Calculated properties

transition-state theory on r2SCAN+rVV10 gives MoO2Cl2 adsorbed on a full inhibitor layer of pyridine (bound by pyridine → pyridine*; 2.1 per nm²), less one molecule per cell, on amorphous SiO2 with 4.1 OH/nm² (in-plane cell area 1.45 nm², pressure of the gas 10 Pa) (remark: not checked against measurements; one patch of a glass that a learned potential made; the slab has a lower form; with estimated vibrations) a log10 of the equilibrium fractional coverage of the molecular (non-dissociated) precursor state at 400 °C, ignoring its reactions of -6.0.
LDA predicts that HfO2 (Pca2₁) doped with Ce at 12.5% of the cation sublattice ((111) film, -2% biaxial strain, Hf28Ce4O64 SQS cell, single domain, axis 1 = long axis, axis 3 ∥ P (fluorite reference)) (remark: not checked against measurements) has a piezoelectric stress coefficient e33 of -1.98 C/m², a piezoelectric stress coefficient e31 of -0.84 C/m², a piezoelectric stress coefficient e32 of -1.33 C/m², a piezoelectric stress coefficient e15 of 0.03 C/m² and a piezoelectric stress coefficient e24 of 0.82 C/m².
r2SCAN+rVV10//rev-vdW-DF2 predicts that Al(CH3)2I* on Mo(321) (remark: the same calculation in rev-vdW-DF2 missed its lab check on binding energies; some starts fell apart, so it may be short-lived) has an adsorption Gibbs free energy ΔG_ads(T, p) at T = 200 °C and p = 10 Pa, harmonic approximation of -2.09 eV, an adsorption Gibbs free energy ΔG_ads(T, p) at T = 300 °C and p = 10 Pa, harmonic approximation of -1.79 eV and an adsorption Gibbs free energy ΔG_ads(T, p) at T = 400 °C and p = 10 Pa, harmonic approximation of -1.49 eV.
ωB97M-V//PBE0-D3(BJ) gives the gas-phase reaction TiCl3(NEt2) → TiHCl3 + EtN=CHMe (remark: not checked against measurements) a reaction enthalpy change, ΔH_rxn (298 K) of 208.1 kJ/mol, a ΔG (298 K, 1 bar) of 155 kJ/mol, a ΔG (500 K, 1 bar) of 116 kJ/mol and a ΔG (700 K, 1 bar) of 77 kJ/mol.
r2SCAN predicts that the 12 O atoms (those within 4 Å of the defect) at an O vacancy holding one H (charge +1; as H on metal; the missing O was bonded to 2 In, 1 Ga and 1 Zn; nearest metals Zn at 1.9 Å, In at 2.2 Å, Ga at 2.4 Å, In at 2.6 Å and Zn at 3.1 Å) in amorphous InGaZnO_x (In/Ga/Zn molar ratio 2/1/2) (remark: not checked against measurements; a learned potential made the glass; without the cell's charged background, about 0.2 eV higher per unit of positive charge) has an average initial-state O 1s core-level binding energy shift relative to the same atoms in the defect-free structure of 0.14 eV.
ωB97X-D3(BJ) gives the gas-phase reaction MoOF4 + Si(NH2)(OSiH3)3 → MoO(NHSi(OSiH3)3)F3 + HF (second reactant: a molecular model of an amino group on oxide; surface modeled: silicon oxynitride) (remark: the new group bends back onto the metal, which a surface may not allow) a ΔS_rxn at 298 K and 1 bar of -53.2 J/(mol K) and a ΔZPE_rxn of -5.0 kJ/mol.
ωB97X-D3(BJ) gives gaseous AlMe2(CF3)⁻ (doublet, anion of: dimethyl(trifluoromethyl)aluminium) a zero-point energy of 2.270 eV.
ωB97X-D3(BJ) gives gaseous CF3CF=CHF⁻ (doublet, anion of: (Z)-1,2,3,3,3-pentafluoropropene) (remark: the ion is twisted about the double bond; the ion is at best metastable) a highest F Hirshfeld spin population of 0.09, a sum of Hirshfeld atomic spin populations over the CH group of 0.49, a lowest Hirshfeld spin population on one C atom that bears no H of 0.05 and a highest Hirshfeld spin population on one C atom that bears no H of 0.28.
r2SCAN predicts that a near-interface N vacancy in SiO2/Si3N4 (with the Fermi level at the a-Si3N4 VBM and N2 molecules as reference state, 1.1 Å into a-SiO2 from interface 1, 3 silicon neighbors) (remark: one site in one model; the defect moves or rebonds away from this site; not converged with the cell's size; not checked against measurements) has a defect formation energy E_f for q = +1 of 1.40 eV.
r2SCAN gives a Ga atom (bonded to 5 O; 3.38 Å from the defect) at an O vacancy holding two H (charge +2; as one H on metal and a hydroxyl; the missing O was bonded to 3 Ga; nearest metals Ga at 1.8 Å, Ga at 1.9 Å, Ga at 2.2 Å, Ga at 2.8 Å and Ga at 2.9 Å) in amorphous Ga2O3 (remark: such values missed their lab check; a learned potential made the glass) a ⁷¹Ga quadrupole coupling C_Q (eQV_zz/h) of -17.0 MHz and a quadrupolar asymmetry parameter η_Q of 0.80.
RPBE + transition-state theory with a kT/h prefactor gives a twofold-coordinated N with a dangling bond (bonded to two Si) near Si3N4/GaN interfaces on polar GaN faces (5.5 Å into the amorphous Si3N4 from interface 1, the Ga face, (0001), of GaN against Si3N4, total charge 0, reaction: N• + H2 → N-H + H) (remark: one path at one site in one model; the released atom ends up bonded, not free; not checked against measurements) a log10 k_r (s⁻¹, ZPE-corrected, T = 125 °C) of 0.9 and a log10 k_r (s⁻¹, ZPE-corrected, T = 400 °C) of 6.0.
CCSD(T)//ωB97X-D3(BJ) gives the MoO2 + F⁺ + 2e⁻ channel in the electron ionization of gas-phase MoO2F (remark: not checked against measurements; some of this molecule's thresholds have a large triples correction) a thermodynamic energy threshold E_thr at 0 K of 23.23 eV.
ωB97X-D3(BJ) predicts that gaseous Se(SMe)2⁺ (doublet, cation of: bis(methanethiolato)selenium) has a zero-point energy of 2.160 eV.
r2SCAN + Boltzmann transport with a constant mean free path gives Ni5Ga3Sn2 [Cmcm] (r2SCAN structure, axes a < c < b) (remark: this method missed its lab check; so anisotropic that a polycrystal's value can lie far from the mean) an apparent carrier concentration from the magnitude of the mean Hall coefficient at 295 K of 4.99 ×10²² cm⁻³ and a Hall mobility μ_H at 295 K per nanometer of mean free path of 0.949 cm²/(V s).
r2SCAN with a full core hole gives an O atom (neighbours In at 2.04 Å (which has 6 O), In at 2.14 Å (5 O), In at 2.15 Å (7 O); 3.4 Å from the defect) at an O vacancy (charge 0; the missing O was bonded to 1 In and 2 Ga; nearest metals Ga at 1.4 Å, Ga at 1.6 Å, In at 2.6 Å, In at 3.8 Å and In at 3.9 Å) in amorphous In-Ga mixed oxide with a molar In-to-Ga ratio of 1:1 (remark: such values missed their lab check; a learned potential made the glass) an O K-edge XANES onset shift (same atom, with defect minus without) of -0.47 eV and an O K-edge absorption centroid shift relative to the same atom without the defect of 0.35 eV.
r2SCAN gives an added hydrogen atom in amorphous Ti35Si22N43 (in one cell, at the most stable site, with nearby atoms Ti 1.89, Ti 1.89, N 2.61 Å away, without zero-point energy) (remark: not checked against measurements; a learned potential made the glass) a dissolution energy per atom from gaseous H2 at the most stable site of -0.31 eV.